Calculated properties

In7Te10 (R32), neutral Te vacancy (site 5 of 5), supercell of 34 atoms, under indium-rich conditions; DFT (PBEsol); energy of formation 1.3 eV
IrRuW2O8 (Cmm2), neutral Ir-on-W antisite defect (site 2 of 2), vs. pure elements, 24 atoms/cell; AM05 (remark: doubtful: it includes the strain energy of another functional's geometry); energy of formation 3.3 eV
GeSi2C2Sn (P3m1), neutral native Sn interstitial, vs. pure elements, 24 atoms/cell; DFT (PBEsol); energy of formation 3.7 eV
MgCd2SeTe2 (P3m1), neutral Mg vacancy, 24-atom cell, from the pure elements; DFT (PBE); energy of formation 3.9 eV
vacancy-ordered double perovskite SnCs2Cl6, neutral Cs vacancy, vs. pure elements, 36 atoms/cell; DFT (PBE); energy of formation 5.6 eV
Pt2Ti2GeSi (R3m), neutral Ti-on-Pt antisite defect (next to 3 Ge, 1 Si and 4 Ti), vs. pure elements, 24 atoms/cell; DFT (PBE) (remark: doubtful: it includes the strain energy of another functional's geometry); energy of formation 4.6 eV
MnCoLuSi2 (I-4m2), neutral Co-on-Lu antisite defect, vs. pure elements, 25 atoms/cell; MACE-MPA-0 (machine-learned potential); energy of formation 3.9 eV
Ga2PAs (R3m), neutral Ga-on-As antisite (site 2 of 2), 32-atom cell, from the pure elements; DFT (PBEsol) (remark: doubtful: it includes the strain energy of another functional's geometry); energy of formation 1.7 eV
CuAu-ordered In0.5Ga0.5Sb, neutral In-on-Ga antisite defect, vs. pure elements, 32 atoms/cell; DFT-LDA (remark: doubtful); energy of formation 0.0 eV
Rh2O3(III)-type In2O3, neutral native O interstitial, supercell of 40 atoms, under oxygen-rich conditions; r2SCAN+rVV10 (remark: doubtful: it includes the strain energy of another functional's geometry); energy of formation 1.6 eV
CuMgP (Pnma), neutral Cu vacancy, vs. pure elements, 24 atoms/cell; optB88-vdW (remark: doubtful: it includes the strain energy of another functional's geometry); energy of formation 0.2 eV
Zn2GeSiN4 (Pc), neutral Si-on-Ge antisite defect, vs. pure elements, 32 atoms/cell; revTPSS (remark: doubtful: it includes the strain energy of another functional's geometry); energy of formation -2.4 eV
PtGe2 (Pnnm), neutral native Pt interstitial, supercell of 24 atoms, under platinum-rich conditions; LAK (remark: doubtful: it includes the strain energy of another functional's geometry); energy of formation 1.4 eV
MoWTaN3 (Pmn2_1), neutral Mo vacancy, vs. pure elements, 24 atoms/cell; WC (remark: doubtful: it includes the strain energy of another functional's geometry); energy of formation -0.6 eV
TaTiN2 (P-3m1), neutral Ti-on-Ta antisite defect, vs. pure elements, 36 atoms/cell; r2SCAN+SOC (remark: doubtful: it includes the strain energy of another functional's geometry); energy of formation -1.2 eV
Mo2WTaS8 (Pmm2), neutral Mo-on-S antisite defect (next to 2 Mo and 1 W), vs. pure elements, 24 atoms/cell; r2SCAN meta-GGA (remark: doubtful: it includes the strain energy of another functional's geometry); energy of formation 4.2 eV
Nb3ZrC2N2 (P3m1), neutral N vacancy (next to 6 Nb), vs. pure elements, 32 atoms/cell; PET-MAD-S 1.6 (machine-learned potential); energy of formation 2.3 eV
ordered Ge0.5Si2.5C (Amm2), neutral Ge vacancy, vs. pure elements, 32 atoms/cell; r2SCAN+rVV10 (remark: doubtful: it includes the strain energy of another functional's geometry); energy of formation -0.2 eV
3C-SiC, neutral Li at an interstitial site, supercell of 54 atoms, under silicon-rich conditions; r2SCAN meta-GGA (remark: doubtful: it includes the strain energy of another functional's geometry); energy of formation 2.1 eV
epsilon-CoSi, neutral O at an interstitial site, supercell of 32 atoms, under silicon-rich conditions; DFT (PBE) (remark: doubtful: it includes the strain energy of another functional's geometry); energy of formation 2.9 eV
2H-ZnSe, neutral Zn vacancy, supercell of 36 atoms, under selenium-rich conditions; DFT (PBEsol); energy of formation 1.8 eV
Sc3C2F (P-3m1), neutral F vacancy, vs. pure elements, 24 atoms/cell; r2SCAN meta-GGA; energy of formation 6.2 eV
HfZrO4 (Pc), neutral O vacancy (site 2 of 4), 24-atom cell, from the pure elements; r2SCAN+rVV10 (remark: doubtful: it includes the strain energy of another functional's geometry); energy of formation 6.8 eV
rock-salt RbH (Fm-3m), neutral H vacancy, 32-atom cell, H-rich; PBE+D3(BJ) (remark: doubtful: it includes the strain energy of another functional's geometry); energy of formation 1.4 eV
Nb2HfSnS8 (P3m1), neutral native Nb interstitial, vs. pure elements, 48 atoms/cell; rev-vdW-DF2 (remark: doubtful: it includes the strain energy of another functional's geometry); energy of formation -1.1 eV
ordered Hf0.5Ti0.5O2 (I-4m2), neutral Hf vacancy, vs. pure elements, 30 atoms/cell; DFT (PBEsol); energy of formation 17.1 eV
chalcopyrite ZnSiAs2 (I-42d), neutral Si vacancy, 32-atom supercell, -1% in-plane biaxial strain, (001)-oriented in the ordered crystal's frame, pure-element reservoirs; PET-OMat-S+D3(BJ) (machine-learned potential); energy of formation 2.9 eV
marcasite FeTe2, neutral Fe vacancy, supercell of 24 atoms, under tellurium-rich conditions; SevenNet-l3i5 (machine-learned potential); energy of formation 0.3 eV
ordered Hf0.75Ti0.25C (C2/m), neutral Hf-on-Ti antisite defect, vs. pure elements, 32 atoms/cell; DFT (PBEsol); energy of formation -0.3 eV
Zn2Ga3AlO8 (R-3m), neutral Al-on-Zn antisite, 28-atom cell, from the pure elements; MACE-MPA-0 (machine-learned potential); energy of formation -2.5 eV
Ta2ScLuO8 (C2), neutral Ta vacancy (site 2 of 2), vs. pure elements, 24 atoms/cell; r2SCAN meta-GGA; energy of formation 17.7 eV
ScMgB4 (Pmmm), neutral Mg vacancy, vs. pure elements, 24 atoms/cell; SevenNet-l3i5 (machine-learned potential); energy of formation 2.3 eV